Simulation summary

The initial uptake of tricarbonyl(cycloheptatriene)molybdenum with no inhibitor on bare Mo(110) versus AlN(0001), with NH2 on three in four of the top Al atoms and NH3 on the rest (precursor at 10 Pa) was studied in transition-state theory on optB88-vdW//r2SCAN+rVV10 (no better than guessing on published processes) (remark: r2SCAN+rVV10 missed its lab check on sticking probabilities; first steps on ideal surfaces, not a film's selectivity; this approach missed its lab check on selectivity; uptake on Mo(110) may be too high), where its lg of the substrate-to-substrate uptake rate ratio, Mo(110) divided by AlN, T = 150 °C equals 16.4, its lg of the substrate-to-substrate uptake rate ratio, Mo(110) divided by AlN, T = 250 °C equals 14.2 and its lg of the substrate-to-substrate uptake rate ratio, Mo(110) divided by AlN, T = 350 °C equals 12.7.